Calculated properties

Task: estimate the DFT-r2SCAN result for the (11-20) surface of Fe2Co2Ni (R3m) (7.4 Å film).
Answer: average distance from each atom to its closest neighbor 2.349 Å, geometric slab thickness excluding atomic radii 6.687 Å and shortest nearest-neighbor distance 2.254 Å

Q: What does DFT-HSE06 give for the (11-20) surface plane of ordered In0.25Al0.75P0.25As0.75 (P3m1, no. 156) (4.0 Å film)?
A: The average distance from each atom to its closest neighbor is 2.387 Å, the geometric slab thickness excluding atomic radii is 2.868 Å and the shortest nearest-neighbor distance is 2.296 Å.

Q: What does DFT-r2SCAN give for the (010) surface of VMoAs4 (Cm) (8.2 Å film)?
A: The average distance from each atom to its closest neighbor is 2.500 Å, the geometric slab thickness excluding atomic radii is 6.968 Å and the shortest nearest-neighbor distance is 2.400 Å.

Q: What does DFT-r2SCAN give for the (100) surface plane of CoPdP (P4/nmm, no. 129) (8.9 Å film)?
A: The average distance from each atom to its closest neighbor is 2.226 Å, the geometric slab thickness excluding atomic radii is 7.207 Å and the shortest nearest-neighbor distance is 2.144 Å.

Task: estimate the DFT-r2SCAN result for the (010) surface of Ba2Al (C2/m) (9.1 Å film).
Answer: average distance from each atom to its closest neighbor 3.205 Å, geometric slab thickness excluding atomic radii 6.054 Å and shortest nearest-neighbor distance 2.668 Å

Task: estimate the DFT-r2SCAN result for the (101) surface plane of PtAl4Ge (P4/mmm, no. 123) (3.4 Å film).
Answer: average distance from each atom to its closest neighbor 2.466 Å, geometric slab thickness excluding atomic radii 1.345 Å and shortest nearest-neighbor distance 2.411 Å

Q: What does DFT-r2SCAN give for the (100) surface of PtAu (Cmmm) (6.9 Å film)?
A: The average distance from each atom to its closest neighbor is 2.679 Å, the geometric slab thickness excluding atomic radii is 5.618 Å and the shortest nearest-neighbor distance is 2.580 Å.

Q: What does DFT-HSE06 give for the (100) surface of LiCaBi (Pnma) (15.4 Å film)?
A: The average distance from each atom to its closest neighbor is 2.913 Å, the geometric slab thickness excluding atomic radii is 17.38 Å and the shortest nearest-neighbor distance is 2.674 Å.

Q: What does DFT-PBEsol give for a (100) film of CaPdNiP2 (about 8 Å thick, with Ba for the outermost Ca)?
A: The average distance from each atom to its closest neighbor is 2.413 Å, the distance between the outermost atomic planes is 6.783 Å and the distance from a substituent to the closest unsubstituted atom of the slab is 3.247 Å.

Task: estimate the DFT-PBEsol result for a (001) slab of Y2CoAl4Ge2 (about 10 Å thick (on the ordered crystal's own axes), with La for the outermost Y).
Answer: average distance from each atom to its closest neighbor 2.598 Å, distance between the outermost atomic planes 7.375 Å and distance from a substituent to the closest unsubstituted atom of the slab 2.951 Å

Q: What does DFT-HSE06 give for the (110) surface plane of Cs2SrZn2Se4 (C2/m, no. 12) (12.2 Å film)?
A: The average distance from each atom to its closest neighbor is 2.731 Å, the geometric slab thickness excluding atomic radii is 12.20 Å and the shortest nearest-neighbor distance is 2.303 Å.

Task: estimate the DFT-r2SCAN result for the (001) surface of Hf5Bi4 (I4/m) (5.7 Å film).
Answer: average distance from each atom to its closest neighbor 2.879 Å, geometric slab thickness excluding atomic radii 4.581 Å and shortest nearest-neighbor distance 2.857 Å

Q: What does DFT-r2SCAN give for the (11-20) surface of Sc2GeN (P63/mmc) (8.0 Å film)?
A: The average distance from each atom to its closest neighbor is 2.266 Å, the geometric slab thickness excluding atomic radii is 6.507 Å and the shortest nearest-neighbor distance is 2.062 Å.

Task: estimate the DFT-r2SCAN result for the (001) surface of CaCuO2 (Cmcm) (7.7 Å film).
Answer: average distance from each atom to its closest neighbor 1.980 Å, geometric slab thickness excluding atomic radii 5.891 Å and shortest nearest-neighbor distance 1.853 Å

Task: estimate the DFT-PBEsol result for the (11-20) surface of LiSnBr3 (R3c) (3.6 Å film).
Answer: average distance from each atom to its closest neighbor 2.523 Å, geometric slab thickness excluding atomic radii 5.113 Å and shortest nearest-neighbor distance 2.482 Å

Q: What does DFT-r2SCAN give for the (110) surface plane of In2SnS (I-42d, no. 122) (6.6 Å film)?
A: The average distance from each atom to its closest neighbor is 2.660 Å, the geometric slab thickness excluding atomic radii is 6.056 Å and the shortest nearest-neighbor distance is 2.566 Å.